Computed values

With vdW-DF2, we obtain for the (001) surface of Ti2NbGe6 (C222) (13.5 Å film) (remark: doubtful: it includes the strain energy of another functional's geometry) a surface energy per unit area of 1.02 J m⁻². With PBEsol+D3, we obtain for the (010) surface of SrCaAuZn (Amm2) (6.5 Å film) (remark: doubtful: it includes the strain energy of another functional's geometry) a surface energy per unit area of 0.97 J m⁻². Calculations on the (010) surface of MgZnS2 (Pnma) (9.1 Å film) with r²SCAN yield a surface energy per unit area of 0.72 J m⁻². With MACE-MPA-0 (machine-learned potential), we obtain for the Pt2SiY (100) surface (Pnma) (7.3 Å slab) a surface energy per unit area of 1.62 J m⁻².